Simulation summary

Formula	Symmetry	Functional	Result
CsLiS	P-6m2	PBEsol	CBM effective mass 0.33 m₀
MgGeN2	R-3m	PBEsol	directionally averaged hole effective mass (harmonic mean) 0.693 m₀; modulus of rigidity (Hill average) 153.5 GPa; E_Hill 366.6 GPa; elastic modulus C11 458.9 GPa; elastic modulus C12 116.7 GPa